DFT results

r2SCAN run on magnesium chromate (Cmcm), (110) surface, top layer O, then Cr and 2 O, from the bulk band edges finished: EA = 7.27 eV
r²SCAN+rVV10 run on CdICl (P2_1/m) finished: exfoliation energy = 10.3 meV Å⁻², energy cost per atom of exfoliating a layer = 48 meV atom⁻¹, exfoliation energy E_exf referenced to a more stable stacking sequence = 12.2 meV Å⁻²
r2SCAN run on lithium metagermanate (Cmc2_1), (110) surface, top layer LiO, then LiGeO finished: outward displacement of the outermost O atoms relative to the slab centre = 0.06 Å, outward displacement of the outermost Li atoms relative to the slab centre = 0.02 Å
HSE06 run on spinel MgSc2Se4 (Fd-3m), Mg on Sc's site (remark: further charges may be stable) finished: (0/-) thermodynamic transition level above the valence band edge = 0.06 eV, (0/-) thermodynamic transition level below the conduction band edge = 1.98 eV
r²SCAN+rVV10 with HSE06 band edges run on Ag2MgSiTe4 (I-42m), Vac_{Te} (remark: further charges may be stable) finished: ZPL position for electron capture by a center of charge +1 = 1.00 eV, E_rel (e⁻ capture at q = +1) = 0.51 eV, average vibrational quantum for electron capture by a centre of charge +1 = 24 meV, lower bound on the Huang–Rhys factor S for electron capture in charge state +1 = 20.8, classical energy barrier to non-radiative electron capture by the defect in charge state +1 = 0.12 eV, E_em (radiative e⁻ capture, initial charge +1) = 0.49 eV
r2SCAN run on six-layer hexagonal barium ruthenate, (10-11) surface, top layer BaO, then Ru finished: workfunction = 2.65 eV
r²SCAN with HSE06 band edges run on Ca4GeN4 (P2_1/c), Ni_{Ge} (remark: further charges may be stable) finished: number of unpaired spins in charge state +3 = 1, number of unpaired spins in charge state +1 = 1, number of unpaired spins in charge state 0 = 2, number of unpaired spins in charge state -1 = 3, number of unpaired spins in charge state -2 = 2
r2SCAN run on monoclinic AlNbO4 (C2/m), (100) surface, ending in O over Nb, from the bulk band edges finished: ionisation energy = 10.41 eV
r2SCAN run on gallium nitride, diffusion of interstitial Mo, wurtzite, +2 charge state, unpaired electrons: 2 (remark: this method missed its lab check) finished: migration energy within the (0 0 1) plane = 1.31 eV
HSE06 run on Ba3V2Se8 (R-3m), (10-11) surface, top layer half a plane of Ba, then BaSe, from the bulk band edges finished: ionisation energy = 4.52 eV
r²SCAN with HSE06 band edges run on LuY3O6 (C2), Ni_{Lu}, site at 0 0 0, multiplicity 2, Wyckoff letter a (remark: further charges may be stable) finished: photoluminescence linewidth at room temperature for recombination of a conduction-band electron with the defect in charge state 0 = 0.59 eV
HSE06 run on tungsten disulfide, diffusion of interstitial Ti, bulk 2H, +1 charge state, unpaired electrons: 3 (remark: this method missed its lab check) finished: migration energy within the (0 0 1) plane = 0.80 eV
HSE06 run on α-germanium, F_{i} finished: (+/-) thermodynamic transition level above the valence band edge = 0.12 eV, (+/-) thermodynamic transition level below the conduction band edge = 0.63 eV
HSE06 run on AlP0.892As0.108 (F-43m), random alloy finished: calculated band-gap energy = 2.24 eV
r2SCAN run on Ag2CrO2 (P-3m1), (01-11) surface, top layer O, then Ag finished: workfunction = 4.52 eV
r²SCAN+rVV10 run on BiSnBS4 (P2_1), (10-1) surface, top layer SnS, then 2 S finished: E_surf = 0.20 J/m2
r²SCAN with HSE06 band edges run on ordered Cu2Cd0.5Zn0.5SnS4 (P-42m), Sb_{Sn}, crystallographic site 1d, (x, y, z) = (0.5, 0.5, 0) finished: spectral width of the emission at room temperature (h⁺ capture, initial q = 0) = 0.22 eV
r2SCAN run on Ti8ON7 (Fm-3m), (311) surface, ending in 2 Ti (out of 3 Ti) over 4 N finished: workfunction = 3.65 eV
HSE06 run on IGZO (P2/m), Vac_{O}-Hf_{In} pair, alloy with ordered site occupancy finished: defect magnetic moment μ in the q = +3 state = 0 Bohr magnetons, defect magnetic moment μ in the q = +1 state = 0 Bohr magnetons
r2SCAN run on Sr3Mn2WO9 (P-3m1) finished: abs(m_spin) on Mn (SOC) = 3.34 Bohr magnetons, total spin moment M_spin with spin–orbit coupling (SOC) = 7.99 μB per formula unit
r2SCAN run on Al0.733Ru0.267As (F-43m), random alloy finished: mean abs. μ_spin in Ru spheres = 0.07 Bohr magnetons
r2SCAN run on T-lanthanum cuprate (I4/mmm), (103) surface, top layer half a plane of O, then O and La, from the bulk band edges finished: EA = 3.72 eV
HSE06 run on TeSe5 (C2), F_{Se}, Wyckoff position 4c at (0.11, 0.62, 0.82) finished: (+/0) thermodynamic transition level above the valence band edge = 0.41 eV, (+/0) thermodynamic transition level below the conduction band edge = 0.97 eV, (0/-) thermodynamic transition level above the valence band edge = 0.95 eV, (0/-) thermodynamic transition level below the conduction band edge = 0.43 eV
r2SCAN run on A15 Cr3Ge, (100) surface, top layer half a plane of Cr, then Cr2Ge finished: outward displacement of the outermost Cr atoms relative to the slab centre = 0.16 Å
r2SCAN run on La2BiCuS5 (Pnma), (101) surface, top layer half a plane of S, then S finished: outward displacement of the outermost S atoms relative to the slab centre = -0.07 Å
r²SCAN with HSE06 band edges run on Mg2ZnP2 (P3m1), P_{Zn} finished: no-phonon line energy for hole trapping by the defect in charge state -2 = 0.87 eV, reorganization energy for hole capture by the q = -2 defect = 0.46 eV, mean phonon energy ħω for hole capture at q = -2 = 21 meV, lower limit on the Huang–Rhys factor for hole capture by a center of charge -2 = 21.9, ΔE_b (classical, nonradiative hole capture, q = -2) = 0.10 eV, vertical emission energy for radiative hole capture by the -2 state = 0.42 eV
r2SCAN run on zinc orthostannate (Cmmm), (110) surface, top layer Zn, then O, from the bulk band edges finished: EA = 5.12 eV [observed: Zn2SnO4 (Fd-3m): electron affinity = 4.33 eV]
HSE06 run on RbCuCl3 (C2/c), (100) surface, ending in RbCl over Cl, from the bulk band edges finished: ionisation energy = 6.78 eV
r²SCAN+rVV10 with HSE06 band edges run on BaMg2Bi2 (P-3m1), Vac_{Bi} (remark: further charges may be stable) finished: (+/0) thermodynamic transition level above the valence band edge = 1.12 eV, (+/0) thermodynamic transition level below the conduction band edge = 0.00 eV
HSE06 run on monoclinic hafnium oxide (P2_1/c), O_{i}-Ti_{Hf} pair finished: binding energy of the complex (positive if bound) for Fermi level at the host's own trapped hole's level = 0.25 eV, binding energy of the complex (positive if bound) for E_F = E_v + E_g/2 = 0.28 eV, binding energy of the complex (positive if bound) for n-type limit, E_F = E_c = -0.30 eV, binding energy of the complex (positive if bound) for neutral pair from neutral constituents = 0.05 eV
HSE06 run on spinel cadmium ferrite, (311) surface, top layer half a plane of O, then O, from the bulk band edges finished: ionisation energy = 6.42 eV
r2SCAN run on V6O11 (P-1), (102) surface, ending in V2O2 over O finished: isotropic surface stress f (tensile positive) = 1.8 N/m